Compound & Space group & Case & Theory & Volume per atom [Å^3/atom] \\
\hline
Ag8SF6 & R-3 & +1.5% biaxial strain in the (10-10) plane & SG4 & 15.7 \\